crystal, case, method, remark, thermochemical threshold energy at 0 K [eV]
the gas-phase dissociative electron attachment e⁻ + RhFCl2 → RhCl2⁻ + F, -, PBE0-D3(BJ)//ωB97X-D3(BJ), not checked against measurements, -0.33
"dissociative (e,2e) ionization of gas-phase W(C2H4)(CO)5 to C2H4⁺ and neutral W(CO)5", -, r2SCAN-D4//ωB97X-D3(BJ), not checked against measurements, 11.61
gas-phase dissociative ionization e⁻ + MgH(tBu) → MgH + tBu⁺ + 2 e⁻, -, PBE0-D3(BJ)//ωB97X-D3(BJ), not checked against measurements, 8.56
gas-phase dissociative ionization e⁻ + Si(OMe)3(OtBu) → Si(OMe)3 + OtBu⁺ (rearranged) + 2 e⁻, -, PBE0-D3(BJ)//ωB97X-D3(BJ), not checked against measurements, 11.04
the gas-phase dissociative ionization e⁻ + PtBr2(CO)2 → PtBr2(CO)⁺ + CO + 2 e⁻, -, r2SCAN-D4//ωB97X-D3(BJ), not checked against measurements, 11.02
the gas-phase dissociative electron attachment e⁻ + CF3OCH3 → CF3OCH2 + H⁻, parent molecule: methyl trifluoromethyl ether, ωB97M-V//ωB97X-D3(BJ), not checked against measurements, 3.50
reaction Ru(OAc)3(g) + e⁻ → Ru(OAc)2⁺(g) + OAc⁻(g) + e⁻, -, B2GP-PLYP-D3(BJ)//ωB97X-D3(BJ), not checked against measurements, 7.97
gas-phase dissociative ionization e⁻ + SiMe(OH)2 → Si(OH)2⁺ + CH3 + 2 e⁻, -, r2SCAN-D4//ωB97X-D3(BJ), not checked against measurements, 10.62